Calculated properties

In3Al2NSb4 in R3m; PET-OMat-S (machine-learned potential); average volume per atom: 29.6 Å3/atom
intermetallic HfTa2W3 in #164; PBEsol; intrinsic resistivity at 300 K: 16.2 μΩ cm